First-principles data

r2SCAN predicts that rhombohedral La2Zr3Zn2 intermetallic in R3m has a formation energy per atom of -0.1 eV per atom.
r2SCAN-L gives tetragonal magnesium germanium phosphide (MgGeP2) in I-42d a formation energy per atom of -0.4 eV per atom.
PET-OMat-S (machine-learned potential) predicts that tetragonal LaYCu2 intermetallic in P4/mmm has a formation energy per atom of -0.2 eV per atom.
r2SCAN gives tetragonal scandium silver silicide (ScAg2Si2) in I4/mmm a formation energy per atom of -0.3 eV per atom.